Calculated properties

crystal & space group & theory & colour CIELAB (L*) & colour CIELAB (a*) & colour CIELAB (b*) & colour CIELAB (C*) \\
\hline
In3IrY3Ge2 & #189 & r2SCAN & 76 & 2 & -1 & 3 \\
In5NiSc3 & #189 & r2SCAN & 75 & 3 & -2 & 3 \\
Tl2Pd3Se2 & #166 & r2SCAN & 67 & 1 & -1 & 2 \\
CaAuZn & Pnma & r2SCAN & 80 & -2 & -6 & 7 \\
RhCoNb2 & #123 & r2SCAN & 82 & 0.00 & 4 & 4 \\
Al5Ag3Y2 & #72 & r2SCAN & 74 & 2 & -2 & 2 \\
PdSc3Se & #63 & r2SCAN & 66 & 7 & 4 & 7 \\
Ni4SrSb2 & #166 & r2SCAN & 74 & 4 & 8 & 9 \\
CuNiLaGe2 & #129 & r2SCAN & 70 & 4 & 1 & 4 \\
ordered Sr0.5Ca0.5Zn5 & #47 & r2SCAN & 84 & -2 & -2 & 3 \\
Ca2Cu4Ga5 & Immm & r2SCAN & 81 & 1 & 1 & 1 \\
Tc3Ta2Zr & #123 & r2SCAN & 81 & -4 & 0.00 & 4 \\